DFT results

crystal & space group & method & bulk modulus in the Reuss approximation at T = 300 K from the r2SCAN meta-GGA [GPa] \\
\hline
MgIr2O4 & Fd-3m & r2SCAN, Reuss's bound at 300 K & 178.2 \\
orthorhombic gold germanide AuGe$_2$ & Pbca & r2SCAN, Reuss's bound at 300 K & 86.9 \\